Bi<sub>2</sub>MoO<sub>6</sub> (Fmm2, orthorhombic)
functional: r2SCAN
mass per unit volume: 8.00 g/cc
energy relative to competing phases: 13 meV per atom
cohesive energy (E<sub>coh</sub>): 4.76 eV/atom
experiment: Bi2MoO6 (γ''): density 7.85 g/cm³ (X-ray density, X-ray diffraction)

Ge<sub>6</sub>MgNi<sub>6</sub> (P6/mmm, hexagonal)
functional: r2SCAN
mass per unit volume: 7.86 g/cc
energy relative to competing phases: 72 meV per atom
cohesive energy (E<sub>coh</sub>): 4.28 eV/atom
Fermi-level density of states: 0.54 per eV per atom

Fe<sub>4</sub>O<sub>11</sub>Sr<sub>4</sub> (Cmmm, orthorhombic)
functional: r²SCAN+U
mass per unit volume: 5.37 g/cc
energy relative to competing phases: -9 meV per atom

Cd<sub>3</sub>Sb<sub>2</sub> (P-1, triclinic)
functional: r²SCAN+rVV10
mass per unit volume: 6.46 g/cc
energy relative to competing phases: 15 meV per atom
cohesive energy (E<sub>coh</sub>): 1.97 eV/atom
experiment: Cd3Sb2 (monoclinic): density 7.07 g/cm³

Fe3(PO4)2 (P21/c)
functional: r²SCAN+U
mass per unit volume: 3.42 g/cc
energy relative to competing phases: 38 meV per atom
experiment: Fe3(PO4)2 (sarcopside, P21/c): density 3.94 g/cm³ (calculated from X-ray cell)

Au<sub>3</sub>Cs<sub>4</sub>F<sub>13</sub> (C2/m, monoclinic)
functional: r2SCAN
mass per unit volume: 5.65 g/cc
energy relative to competing phases: 29 meV per atom
cohesive energy (E<sub>coh</sub>): 3.25 eV/atom

LiOH·H2O (Pm)
functional: r²SCAN+rVV10
mass per unit volume: 1.57 g/cc
cohesive energy (E<sub>coh</sub>): 3.76 eV/atom
experiment: LiOH(H2O) (C2/m): density 1.5 g/cm³

CoP (Pnma)
functional: r2SCAN
mass per unit volume: 6.60 g/cc
energy relative to competing phases: -18 meV per atom
cohesive energy (E<sub>coh</sub>): 4.56 eV/atom
Fermi-level density of states: 0.31 per eV per atom
experiment: density 6.24 g/cm³ (MnP type)

BeNaSb (P6<sub>3</sub>/mmc, hexagonal)
functional: r2SCAN
mass per unit volume: 3.68 g/cc
energy relative to competing phases: 3 meV per atom
cohesive energy (E<sub>coh</sub>): 2.78 eV/atom
experiment: density 3.71 g/cm³ (Ni2In type, directly measured density)

Fe<sub>2</sub>K<sub>3</sub>O<sub>7</sub>P (Cm, monoclinic)
functional: PBE
mass per unit volume: 2.75 g/cc
energy relative to competing phases: 48 meV per atom
cohesive energy (E<sub>coh</sub>): 4.69 eV/atom

Ce2MgSn4Bi (#139)
functional: r2SCAN
mass per unit volume: 7.62 g/cc
cohesive energy (E<sub>coh</sub>): 3.66 eV/atom
Fermi-level density of states: 0.611 per eV per atom

N<sub>5</sub>PSrTh<sub>2</sub> (I4/mcm, tetragonal)
functional: r2SCAN
mass per unit volume: 8.50 g/cc
energy relative to competing phases: -13 meV per atom
cohesive energy (E<sub>coh</sub>): 6.11 eV/atom